Crystal & Space group & Case & Theory & Magnetic moment [μB per atom] \\
\hline
CrMnPd6 & P4/mmm & on the lattice of CrMnNi6 & DFT-PBEsol & 0.72 \\
AlPtCoMn & #216 & +1% biaxial strain in the (110) plane & DFT (LDA) & 1.24 \\